O/TiN(111) (1 ML in bulk-continuation N sites, 1/3 of the O present as OH), F atom (in C4HF5, which has no bond to the surface; bonded to C; F-C 1.34 Å) of reacted hexafluorobutadiene (split into C4HF5 (with H from the slab, with no bond to the surface) and HF (with H from the slab, with no bond to the surface)), coverage 1.08 × 10¹⁴ cm⁻² / r²SCAN ΔSCF on r²SCAN+rVV10 geometries (remark: not checked against measurements; an idealized termination; other products may be lower) / initial-state part of the F 1s shift (relative to F bonded to C in gaseous C4F6, F-C 1.35 Å, after adding the adsorbate-free surface's work function) -2.08 eV
a-Al2O3 with F coverage of 7.2 nm⁻², F atom (bonded to C; one of 2 alike) of intact adsorbed CF2, coverage 0.90 × 10¹⁴ cm⁻² / r²SCAN ΔSCF on r²SCAN+rVV10 geometries (remark: not checked against measurements; one small patch, and a learned potential made the glass; the surface is metastable, as it has a lower form; at best metastable, as a reacted form is lower) / F 1s BE shift, initial-state part (reference: F bonded to C in gas-phase CF2) 2.45 eV
pristine Al(111), F atom (bonded to Mo; F-Mo 1.86 Å; one of 2 alike) of intact adsorbed MoF6, coverage 0.91 × 10¹⁴ cm⁻² / r²SCAN ΔSCF on r²SCAN+rVV10 geometries (remark: not checked against measurements; at best metastable, as a reacted form is lower) / F 1s BE shift, initial-state part (adsorbate-free surface WF added, reference: F bonded to Mo in gas-phase MoF6) -3.02 eV
fluorine-terminated m-HfO2(001) with a bridging F density of 7.6 nm⁻², F atom (in F5Mo; bonded to Mo; F-Mo 1.85 Å) of reacted MoF6 (split into F5Mo (on Hf and O) and F (on Hf)), coverage 0.95 × 10¹⁴ cm⁻² / r²SCAN ΔSCF on r²SCAN+rVV10 geometries (remark: not checked against measurements; one of several forms of this termination; the surface is metastable, as it has a lower form; other products may be lower) / F 1s BE shift, initial-state part (reference: F bonded to Mo in gas-phase MoF6) -0.75 eV